Computed values

Within HSEsol, FeIrCo₄ [Pmmm] (remark: not the ground state) is found to have a net magnetic moment of 1.96 μB per atom.
LuHCl [R3̄m] was studied in r2SCAN+rVV10+SOC, where its density of states within about 0.2 eV of the Fermi level equals 0.136 states/eV per atom.
Within r2SCAN, manganese-site arsenic in MnCo₂Ge [Fm3̄m] (25% As) is found to have a lattice constant a of 5.727 Å, a mean distance from the doped site to its 8 nearest neighbours of 2.435 Å and a change in volume per atom of 2.201 %.
A two-dimensional crystal of FePd₂O₆ was studied in LDA (remark: doubtful), where its work function equals 7.35 eV.
Within HSEsol, the (110) surface of Fe4Pt3Ni [P4/mmm] (3.8 Å film) is found to have a computed band gap of 0.00 eV.
A two-dimensional crystal of ordered PtS₁.₂₅Te₀.₇₅ [Pm] (2 layers) was studied in rVV10, where its computed band gap equals 0.00 eV.
Hf₅Zr₂N₇ [I4/mmm] was studied in r2SCAN, where its density of states within about 0.4 eV of the Fermi level equals 0.298 states/eV per atom.
Within MS-PBEl, silver metagermanate (100) [Cmc2₁] (14.5 Å film) is found to have a computed smallest direct gap of 0.435 eV.
Within r2SCAN, a neutral Al-on-Ru antisite (site 2 of 3) in Ta2Ru5Al3 [P-1] (30-atom cell, from the pure elements) is found to have a formation energy of 0.90 eV.
Within r2SCAN+D3(BJ), a neutral scandium vacancy (site 4 of 4) in ordered Sc₀.₅In₀.₁₂₅Ga₀.₃₇₅N [P3m1] (48-atom cell, from the pure elements) is found to have a formation energy of 10.19 eV.
The (11-20) surface of ScSe [P-6m2] (5.4 Å film) was studied in r2SCAN+rVV10, where its work function equals 3.25 eV.
Within vdW-DF3-opt2, a neutral tin vacancy (next to 2 Ge and 2 Sn) in ordered Si₀.₅Ge₀.₂₅Sn₀.₂₅ [Pmm2] (32-atom cell, from the pure elements) (remark: doubtful: it includes the strain energy of another functional's geometry) is found to have a formation energy of 0.06 eV.
LaAgInGa (110) [F4̄3m] (12.6 Å film) was studied in r2SCAN+rVV10, where its surface energy equals 0.90 J/m².
Within r2SCAN, Sc₃Rh₂ (0001) [P3̄m1] (11.0 Å film) is found to have a work function of 2.83 eV.
Within HISS, the (100) surface of Pb3SSeTe [C2/m] (13.0 Å film) (remark: doubtful: it includes the strain energy of another functional's geometry) is found to have a surface energy of 0.24 J/m².
Within HSE06, GdScO3 [P21/m] is found to have a largest spin moment on one atom of 6.926 μB.
Within SOGGA, the (101) surface of Ta3WMo2 [P4/mmm] (12.1 Å film) is found to have a computed band gap of 0.00 eV.
Ag₂HgGeS₃Te [Cm] was studied in HSE06, where its computed smallest direct gap equals 0.900 eV.
Within HSE06, a neutral Mo vacancy (site 3 of 4) in TiMo7 [P4/mmm] (32-atom cell) is found to have a density of states within about 0.4 eV of the Fermi level of 0.558 states/eV per atom.
ordered Mg₀.₂₅Cd₀.₁₂₅Hg₀.₁₂₅Zn₀.₅Te [Amm2] was studied in HSE06, where its mean distance from Hg to its 4 nearest neighbours equals 2.830 Å.
Within SevenNet-l3i5 (machine-learned potential), magnesium hafnate (101̄1) [R3̄] (4.4 Å film) is found to have a surface energy of 0.76 J/m².
Within r2SCAN, germanium-site gallium in LaMnGe [P4/nmm] (1 in 8) is found to have a lattice constant a of 4.390 Å, a lattice constant c of 7.197 Å, a mean distance from the doped site to its 4 nearest neighbours of 2.639 Å and a change in volume per atom of 0.247 %.
Rh₂Pt (0001) [P3̄m1] (19.9 Å film) was studied in r2SCAN+SOC, where its density of states within about 0.2 eV of the Fermi level equals 1.544 states/eV per atom.
I substituting for Te in V3Te [Pm-3n] (1 in 8) was studied in r2SCAN, where its lattice constant a equals 4.882 Å, its mean distance from the doped site to its 12 nearest neighbours equals 2.732 Å and its change in volume per atom equals -0.036 %.